I-doped SnO2 (P42/mnm, 2.08% of O sites substituted, 1.1×10²¹ cm⁻³), periodic array of neutral dopants, at the undoped r2SCAN lattice, site symmetry m, no spin-orbit coupling / DFT (r2SCAN) (remark: not checked against measurements; another form is close in energy, and other methods may prefer it) / calculated mean energy of the I p in-gap level relative to the valence band maximum 0.33 eV / calculated iodine p gap-level bottom, from the VBM 0.09 eV / calculated top of the in-gap I p band, measured from the valence band maximum 0.37 eV / electron filling of the iodine p level in the bandgap 100 % / I character of the I p-like in-gap state 29 %